Calculated properties

We ran DFT-r2SCAN on tetragonal BaCuSF (barium copper sulfide fluoride) (P4/nmm, no. 129) and found that its shear modulus G is 31 GPa and its elastic modulus is 80 GPa. When cubic Lu2Sr3Si3O12 (Ia-3d, no. 230) is calculated with r2SCAN+rVV10, the bulk modulus K is 134 GPa. When rhombohedral Pd7Te2 (R-3, no. 148) is calculated with DFT (LDA), the magnetic moment is 0.00 Bohr magnetons per atom. We ran DFT-r2SCAN on the (10-14) facet of rhombohedral Cr2GeC (chromium germanium carbide) (R-3m, no. 166) and found that its WF is 4.42 eV. When orthorhombic MnLi14N5 (Cmcm, no. 63) is calculated with DFT-r2SCAN, the calculated E_gap is 0.49 eV. We ran r2SCAN+rVV10 on a (010)-oriented orthorhombic Zr4CsSi4Te4 surface (Cmmm, no. 65) and found that its WF is 1.03 eV. We ran DFT-r2SCAN on the (100) surface of La4BiAs3 (I4/mmm) and found that its r2SCAN energy change on adsorption of NH3 without dissociation is -0.80 eV. We ran r2SCAN+rVV10 on OsC2O2I2 (P-1) and found that its density is 5.19 g/cc, its energy above the lowest-energy combination of other phases is -7 meV atom⁻¹ and its atomisation energy per atom is 5.22 eV per atom. We ran DFT-r2SCAN on a (131)-oriented monoclinic Bi5AgLa6 surface (C2/m, no. 12) and found that its surface energy σ is 0.53 J m-2. We ran DFT-r2SCAN on YBi2O4I (P4/mmm) and found that its ε_elec from r2SCAN is 5.99. When a (011)-oriented orthorhombic SnAgNaTe2 surface (Pnma, no. 62) is calculated with r2SCAN+rVV10, the surface energy σ is 0.41 J m-2. We ran DFT-r2SCAN on Ti9Si12Se2S (Pmmn) and found that its atomic volume is 15.0 Å³/atom. When a (331)-oriented cubic Ni2Y2O7 surface (Fd-3m, no. 227) (spin polarization neglected) is calculated with DFT-r2SCAN (remark: may be polar), the surface energy σ is 1.54 J m-2. Experimentally, GeS2 (amorphous) has a shear modulus of 8.9 GPa and a Young's modulus of 20 GPa. We ran r2SCAN+rVV10 on tetragonal GeS2 (germanium(IV) sulfide) (P4_2/nmc, no. 137) and found that its shear modulus G is 14 GPa and its elastic modulus is 34 GPa. We ran r2SCAN+rVV10 on a (010)-oriented orthorhombic IrPS surface (Pca2_1, no. 29) and found that its surface energy σ is 1.39 J m-2. When orthorhombic RhNiY2As2 (Pmc2_1, no. 26) is calculated with DFT-r2SCAN, the magnetic moment is 0.00 Bohr magnetons per atom.